Calculated properties

We ran ωB97X-D3(BJ) on the entrance-channel complex of the gas-phase RuCl4 + NH3 → RuH(NH2)Cl4 oxidative addition (in the singlet electronic state) and found that its r(N–H) of the scissile bond is 1.02 angstrom, its MBO(N–H) for the bond broken during the reaction is 0.97, its Ru–N separation for the bond created by the reaction is 2.16 angstrom, its Mayer bond index of the Ru-N bond that the reaction creates is 0.48, its Ru–H separation for the bond created by the reaction is 2.69 angstrom and its Mayer bond index of the Ru-H bond that the reaction creates is 0.00.